First-principles data

Fe3Al2Ga (space group P-3m1) / r2SCAN (remark: doubtful) / elastic constant C<sub>11</sub> 193.4 GPa / elastic constant C<sub>12</sub> 71.22 GPa / elastic constant C<sub>13</sub> 80.41 GPa / elastic constant C<sub>33</sub> 209.0 GPa / elastic constant C<sub>44</sub> -115.0 GPa / orbital part of the moment on the most strongly magnetic element 0.057 μ_B